Pb2Sb2O7 [Ima2] by DFT (r2SCAN) -> electron density of states mass 1.3 m_e, effective density of conduction states at 300 K 3.8e+19 per cm³, distance to the next conduction band 0.55 eV, hole mass 3.1 m_e, hole density of states mass 5.8 m_e, effective density of valence states at 300 K 3.5e+20 per cm³